Calculated properties

HSE06 run on 4H-silicon carbide (space group No. 186), pair made of a substitutional Cl impurity at the C site and interstitial N (Cl_C–Nᵢ), 4H polytype, charge -1, spin 1/2, on the hexagonal site of C, about Cs symmetry, nucleus: Cl with 3 Si at 1.94 to 2.41 Å and 1 N at 2.16 Å, part of the defect, 1.94 Å from the atom with the most spin (remark: the isotropic part lacks core polarization; in a test radical the isotropic part was over 25% off the all-electron value) finished: isotropic part of the ³⁵Cl hyperfine interaction = 23.7 MHz, axial part b of the chlorine-35 hyperfine interaction (where A∥ = a + 2b) = 3.01 MHz